Formula, System, Method, Remark, Result
BOC(CH₃)(CHC(CH₃)(O))* → acac* + B* on the Ru(101̄5) surface, acac: acetylacetonate, harmonic transition-state theory on r2SCAN+rVV10//rev-vdW-DF2, the same calculation in rev-vdW-DF2 missed its lab check on barriers, decadic logarithm of the forward rate coefficient in s⁻¹ at 200 °C 4.5; decadic logarithm of the forward rate coefficient in s⁻¹ at 300 °C 6.0; decadic logarithm of the forward rate coefficient in s⁻¹ at 400 °C 7.0; base-10 logarithm of the per-site reverse rate constant in s⁻¹ at 300 °C and unit coverages 5.3
NH₃(ads) → NH₂(ads) + H(ads) on Mo(110) at a CH₂CHCH₂ precoverage of 1.8 nm⁻², A = 1.12 nm², harmonic transition-state theory on optB88-vdW//rev-vdW-DF2, the same calculation in rev-vdW-DF2 missed its lab check on clean surfaces' barriers, decadic logarithm of the forward rate coefficient in s⁻¹ at 200 °C 6.4; decadic logarithm of the forward rate coefficient in s⁻¹ at 300 °C 7.4; decadic logarithm of the forward rate coefficient in s⁻¹ at 400 °C 8.1; base-10 logarithm of the per-site reverse rate constant in s⁻¹ at 300 °C and unit coverages -1.5
"loss of one I atom from adsorbed Al(CH₃)I to the surface, forming Al(CH₃)* and I*, on Al-terminated Al₃Ta(110)", -, harmonic transition-state theory on RPBE//rev-vdW-DF2, the saddle has no imaginary mode on a rigid slab, decadic logarithm of the forward rate coefficient in s⁻¹ at 200 °C 9.9; decadic logarithm of the forward rate coefficient in s⁻¹ at 300 °C 10.4; decadic logarithm of the forward rate coefficient in s⁻¹ at 400 °C 10.7; base-10 logarithm of the per-site reverse rate constant in s⁻¹ at 300 °C and unit coverages 11.8
fragmentation of SiHOCH(CH₂N(CH₃)₂)(CH₃) adsorbed on Cu(111) into the surface species SiH and 1-(dimethylamino)propan-2-olate, dmap: 1-dimethylamino-2-propoxide, harmonic transition-state theory on r2SCAN+rVV10//rev-vdW-DF2, the same calculation in rev-vdW-DF2 missed its lab check on barriers, decadic logarithm of the forward rate coefficient in s⁻¹ at 200 °C 1.5; decadic logarithm of the forward rate coefficient in s⁻¹ at 300 °C 3.4; decadic logarithm of the forward rate coefficient in s⁻¹ at 400 °C 4.8; base-10 logarithm of the per-site reverse rate constant in s⁻¹ at 300 °C and unit coverages 7.6
the reaction IrF6* → IrF5* + F* on Ir(111) precovered with 9.7 F per nm², 1.03 nm² cell, harmonic transition-state theory on RPBE//rev-vdW-DF2, "may be too fast, as any rise to the separated fragments isn't counted", "decadic logarithm of the forward rate coefficient in s⁻¹ at 200 °C 5.3; decadic logarithm of the forward rate coefficient in s⁻¹ at 300 °C 6.6; decadic logarithm of the forward rate coefficient in s⁻¹ at 400 °C 7.5; log10 of the reactive sticking probability at 300 °C, assuming no blocking by the layer -5.5"
reaction Cu(hfac)* + H* → Cu* + Hhfac* on Al-terminated θ-CuAl2(001), "Hhfac: hexafluoroacetylacetone (enol), hfac: hexafluoroacetylacetonate", harmonic transition-state theory on rev-vdW-DF2, "this method missed its lab check on barriers; a lower path, on which other bonds change too, may exist", base-10 logarithm of the per-site forward rate constant in s⁻¹ at 200 °C and unit coverages -3.3; base-10 logarithm of the per-site forward rate constant in s⁻¹ at 300 °C and unit coverages -0.4; base-10 logarithm of the per-site forward rate constant in s⁻¹ at 400 °C and unit coverages 1.6
SiN(CH₃)₂* → N(CH₃)₂* + Si* on W(110), -, harmonic transition-state theory on rev-vdW-DF2, this method missed its lab check on barriers, decadic logarithm of the forward rate coefficient in s⁻¹ at 200 °C 7.6; decadic logarithm of the forward rate coefficient in s⁻¹ at 300 °C 8.3; decadic logarithm of the forward rate coefficient in s⁻¹ at 400 °C 8.9; base-10 logarithm of the per-site reverse rate constant in s⁻¹ at 300 °C and unit coverages 6.2
surface reaction Nb(CH₃O)₂* + H* → Nb(CH₃O)* + CH₃OH* on the Si-terminated NbSi₂(101̄2) surface, -, harmonic transition-state theory on rev-vdW-DF2, "this method missed its lab check on barriers; a lower path, on which other bonds change too, may exist; only an estimate, as no saddle converged", base-10 logarithm of the per-site forward rate constant in s⁻¹ at 200 °C and unit coverages -8.7; base-10 logarithm of the per-site forward rate constant in s⁻¹ at 300 °C and unit coverages -4.9; base-10 logarithm of the per-site forward rate constant in s⁻¹ at 400 °C and unit coverages -2.2; base-10 logarithm of the per-site reverse rate constant in s⁻¹ at 300 °C and unit coverages 3.9
dissociation of adsorbed SiH₃CH₃ into adsorbed SiH₂CH₃ and an adsorbed H atom on Ni-terminated δ-Ni₂Si(100) (axes b < a < c), -, harmonic transition-state theory on RPBE//rev-vdW-DF2, it probably has a faster way to split, decadic logarithm of the forward rate coefficient in s⁻¹ at 200 °C 11.7; decadic logarithm of the forward rate coefficient in s⁻¹ at 300 °C 12.0; decadic logarithm of the forward rate coefficient in s⁻¹ at 400 °C 12.2; base-10 logarithm of the per-site reverse rate constant in s⁻¹ at 300 °C and unit coverages 8.2; log10 of the reaction probability per incident gas molecule at 300 °C 0.0
*TaI₂ + *H → *TaI + *HI step over N-terminated ε-phase TaN(101̄1), -, harmonic transition-state theory on rev-vdW-DF2, "this method missed its lab check on barriers; no saddle, and the path may rise further", base-10 logarithm of the per-site forward rate constant in s⁻¹ at 200 °C and unit coverages -18.2; base-10 logarithm of the per-site forward rate constant in s⁻¹ at 300 °C and unit coverages -12.7; base-10 logarithm of the per-site forward rate constant in s⁻¹ at 400 °C and unit coverages -8.7; base-10 logarithm of the per-site reverse rate constant in s⁻¹ at 300 °C and unit coverages 7.2
reaction SiN(CH3)2* + H* → HN(CH3)2* + Si* on Si-terminated TiSi(210) (axes b < c < a), -, harmonic transition-state theory on rev-vdW-DF2, "this method missed its lab check on barriers; the saddle is only one stage's, and another may be higher; DFT didn't follow the whole path", base-10 logarithm of the per-site forward rate constant in s⁻¹ at 200 °C and unit coverages 0.9; base-10 logarithm of the per-site forward rate constant in s⁻¹ at 300 °C and unit coverages 3.1; base-10 logarithm of the per-site forward rate constant in s⁻¹ at 400 °C and unit coverages 4.6; base-10 logarithm of the per-site reverse rate constant in s⁻¹ at 300 °C and unit coverages 3.5
the reaction CCHCHCCCHO* + O* → CCHCHCCCO* + OH* on Rh(211), -, harmonic transition-state theory on r2SCAN+rVV10//rev-vdW-DF2, the same calculation in rev-vdW-DF2 missed its lab check on barriers; the slab's lower magnetic state isn't used, base-10 logarithm of the per-site forward rate constant in s⁻¹ at 200 °C and unit coverages -0.5; base-10 logarithm of the per-site forward rate constant in s⁻¹ at 300 °C and unit coverages 1.9; base-10 logarithm of the per-site forward rate constant in s⁻¹ at 400 °C and unit coverages 3.5; base-10 logarithm of the per-site reverse rate constant in s⁻¹ at 300 °C and unit coverages -0.3